Within DFT (PBEsol), the (11-20) facet of CdCo₂F₆ (space group P-31m) (t_film = 10.3 Å) is found to have a net magnetic moment μ of 0.67 μB per atom.
Within r2SCAN+SOC, the (100) facet of Ti₃Ru (space group Immm) (t_film = 9.2 Å) (remark: doubtful: it includes the strain energy of another functional's geometry) is found to have an E_surf of 2.49 J/m2.